DFT results

NaLaZr2O6 (Cm, #8) by r²SCAN -> hole effective mass m_h* harmonically averaged over directions 1.445 m_0
rutile germanium dioxide (P42/mnm, #136), +6.75% shear strain between [100] and [001] by PBE0@PBE -> calculated band gap 4.15 eV [experiment: unstrained GeO2 (rutile, P42/mnm): band gap = 4.68 eV]